Simulation summary

Formula & Space group & Case & Method & Remark & Result \\
\hline
KZnF3 & Pm-3m & on the lattice of KCdF3 & PBE & doubtful & hole mass (harmonic mean over directions) 1.710 m_e \\
rhombohedral AlBAsSb & R3m & - & PBEsol & - & volume 20.5 Å³ per atom \\